HSE06+D3(BJ) gives 4Hb-tantalum diselenide (-2.4% uniaxial strain along [11-20]) a near-Fermi-level density of states (DOS, window half-width ≈ 0.4 eV) of 0.428 states/eV per atom.
PBEsol gives Mn14FeAl (space group Amm2) (remark: doubtful) a near-Fermi-level density of states (DOS, window half-width ≈ 0.4 eV) of 1.359 states/eV per atom, an electron spin polarization in an energy window around EF of 0.89 % and a largest local magnetic moment (spin contribution) of 0.776 μB.
PBEsol gives Pt3AuSn8 (space group R-3) (at 4.5 GPa) a near-Fermi-level density of states (DOS, window half-width ≈ 0.4 eV) of 0.481 states/eV per atom.
PBEsol predicts that Mn2Ga2AlIn (space group Pmm2) (Pmm2 order with 0% unlike pairs) has a near-Fermi-level density of states (DOS, window half-width ≈ 0.4 eV) of 0.579 states/eV per atom, an electron spin polarization in an energy window around EF of -5.51 %, a largest local magnetic moment (spin contribution) of 1.606 μB and an energy relative to the ordered Amm2 structure of -5.048 meV per atom.
r2SCAN gives Ti2MnPt2CoAl2 (space group C2) (remark: not the ground state) a near-Fermi-level density of states (DOS, window half-width ≈ 0.4 eV) of 0.261 states/eV per atom, an electron spin polarization in an energy window around EF of 34.97 % and a largest local magnetic moment (spin contribution) of 1.673 μB.
PBEsol predicts that pyrite iridium diselenide has a near-Fermi-level density of states (DOS, window half-width ≈ 0.4 eV) of 0.706 states/eV per atom, a shear modulus (VRH average) of 67.02 GPa, a Hill-averaged Young's modulus of 175.5 GPa, a C11 of 264.0 GPa, a C12 of 98.01 GPa and a C44 of 58.07 GPa.
HSEsol gives Ni₈Pt₂FeMn₅ (space group P1̄, #2) (-3% biaxial strain in the (001) plane) a near-Fermi-level density of states (DOS, window half-width ≈ 0.4 eV) of 0.332 states/eV per atom, an electron spin polarization in an energy window around EF of -36.49 % and a largest local magnetic moment (spin contribution) of 3.857 μB.
TM predicts that TiTa₂Sr₃O₉ (space group P3̄m1, #164) has a near-Fermi-level density of states (DOS, window half-width ≈ 0.4 eV) of 0.232 states/eV per atom.
vdW-DF2 predicts that PdRu6Sn4 (space group P3m1) (at 3 GPa) has a near-Fermi-level density of states (DOS, window half-width ≈ 0.4 eV) of 1.066 states/eV per atom, an electron spin polarization in an energy window around EF of -12.14 % and a largest local magnetic moment (spin contribution) of 1.068 μB.
r2SCAN predicts that NiSr₂O₃F (space group P4/nmm, #129) has a near-Fermi-level density of states (DOS, window half-width ≈ 0.4 eV) of 0.227 states/eV per atom, an electron spin polarization in an energy window around EF of 52.97 %, a shear modulus (VRH average) of 56.87 GPa, a Hill-averaged Young's modulus of 146.2 GPa, a C11 of 199.0 GPa and a C12 of 75.78 GPa.
r2SCAN gives V4Fe7RhSi4 (space group P-43m) (remark: doubtful) a near-Fermi-level density of states (DOS, window half-width ≈ 0.4 eV) of 0.673 states/eV per atom, an electron spin polarization in an energy window around EF of 51.22 % and a largest local magnetic moment (spin contribution) of 1.160 μB.
rev-vdW-DF2 predicts that Pt₅Se₆Te₄ (space group P3̄m1, #164) has a near-Fermi-level density of states (DOS, window half-width ≈ 0.4 eV) of 0.360 states/eV per atom.
LDA gives PtCo₂Mo (space group I4/mmm, #139) (at 10 GPa) a near-Fermi-level density of states (DOS, window half-width ≈ 0.4 eV) of 1.210 states/eV per atom and a largest local magnetic moment (spin contribution) of 0.349 μB.
r2SCAN gives Pt₂WMoNbSi₆ (space group P1, #1) (P1 order with 0% unlike pairs) (remark: doubtful: the average over energy may be far from the value at the Fermi level itself, and can even change the other way) a near-Fermi-level density of states (DOS, window half-width ≈ 0.4 eV) of 0.441 states/eV per atom.
LDA predicts that CuCoBa₂N₂ (space group Pmmm, #47) has a near-Fermi-level density of states (DOS, window half-width ≈ 0.4 eV) of 0.660 states/eV per atom and a largest local magnetic moment (spin contribution) of 0.689 μB.
LDA gives Sr₂Ge₃Se₈ (space group C2/m, #12) a near-Fermi-level density of states (DOS, window half-width ≈ 0.4 eV) of 0.348 states/eV per atom.
HSE06 predicts that PbSnSi₆C₄Ge₄ (space group Amm2, #38) has a near-Fermi-level density of states (DOS, window half-width ≈ 0.4 eV) of 0.215 states/eV per atom.
PBEsol predicts that Ru4CoIr7 (space group C2) (-2.4% uniaxial strain along [010]) has a near-Fermi-level density of states (DOS, window half-width ≈ 0.4 eV) of 0.963 states/eV per atom, a strain energy Es of 15.99 meV per atom and an applied uniaxial stress (σ > 0 for tension) of -16.38 GPa.
SOGGA predicts that NbCr₂TiO₈ (space group C222, #21) (on the lattice of TiV2NbO8) has a near-Fermi-level density of states (DOS, window half-width ≈ 0.4 eV) of 0.319 states/eV per atom, an electron spin polarization in an energy window around EF of 98.86 % and a largest local magnetic moment (spin contribution) of 2.362 μB.
r2SCAN+D3(BJ)-ATM gives C₁₀H₁₂Cl₂AgN₄O₂ (space group P1̄, #2) (at 3 GPa) (remark: doubtful: the average over energy may be far from the value at the Fermi level itself, and can even change the other way) a near-Fermi-level density of states (DOS, window half-width ≈ 0.4 eV) of 0.087 states/eV per atom.
HSE06 gives AuPt₃Zr₂Hf₂ (space group Amm2, #38) a near-Fermi-level density of states (DOS, window half-width ≈ 0.4 eV) of 0.684 states/eV per atom.
r2SCAN+D3(BJ) gives ReNbZr₂S₈ (space group Imm2, #44) (-1.5% uniaxial strain along [001]) a near-Fermi-level density of states (DOS, window half-width ≈ 0.4 eV) of 0.285 states/eV per atom, a strain energy Es of 1.976 meV per atom and an applied uniaxial stress (σ > 0 for tension) of -2.109 GPa.
r2SCAN predicts that Mn4SnSe8 (space group R-3m) (no spin) has a near-Fermi-level density of states (DOS, window half-width ≈ 0.4 eV) of 1.527 states/eV per atom and an energy relative to the FM-initialized state of 1974 meV per Mn atom.
rVV10 gives Bi₄SrO₆Br₂ (space group I4/mmm, #139) a near-Fermi-level density of states (DOS, window half-width ≈ 0.4 eV) of 0.202 states/eV per atom, a shear modulus (VRH average) of 26.44 GPa, a Hill-averaged Young's modulus of 66.70 GPa, a C11 of 116.5 GPa, a C12 of 65.70 GPa and a C13 of 24.51 GPa.
HSE06 gives CrTa₂Ge₃C₆ (space group P3m1, #156) (on the lattice of Ta2TiGe3C6) a near-Fermi-level density of states (DOS, window half-width ≈ 0.4 eV) of 0.166 states/eV per atom, an electron spin polarization in an energy window around EF of 12.12 % and a largest local magnetic moment (spin contribution) of 2.469 μB.
LDA predicts that NbMoS₄ (space group Pmma, #51) has a near-Fermi-level density of states (DOS, window half-width ≈ 0.4 eV) of 0.539 states/eV per atom.
optB86b-vdW gives Ta₂Bi₂O₇ (space group Fd3̄m, #227) a near-Fermi-level density of states (DOS, window half-width ≈ 0.4 eV) of 0.540 states/eV per atom.
r2SCAN predicts that AgCa₂SbS₄ (space group Imma, #74) (Imma order with 62% unlike pairs) has a near-Fermi-level density of states (DOS, window half-width ≈ 0.4 eV) of 0.293 states/eV per atom and an energy relative to the ordered P2/m structure of -9.693 meV per atom.
rev-vdW-DF2 predicts that SiSb₂Te₄ (space group R3m, #160) (R3m order with 10% unlike pairs) has a near-Fermi-level density of states (DOS, window half-width ≈ 0.4 eV) of 0.366 states/eV per atom and an E − E(R3̄m order, 40% unlike pairs) of 20.56 meV per atom.
PBEsol predicts that Ni₁₄PtFe (space group Amm2, #38) has a near-Fermi-level density of states (DOS, window half-width ≈ 0.4 eV) of 1.436 states/eV per atom, an electron spin polarization in an energy window around EF of -60.39 % and a largest local magnetic moment (spin contribution) of 2.760 μB.
LDA predicts that tungsten trisulfide (space group P1̄, #2) has a near-Fermi-level density of states (DOS, window half-width ≈ 0.4 eV) of 0.288 states/eV per atom.
r2SCAN+D3(BJ) gives Re₂Mo₂SSe₇ (space group Cm, #8) (+0.8% uniaxial strain along [001]) a near-Fermi-level density of states (DOS, window half-width ≈ 0.4 eV) of 0.177 states/eV per atom, a strain energy Es of 0.561 meV per atom and an applied uniaxial stress (σ > 0 for tension) of 1.131 GPa.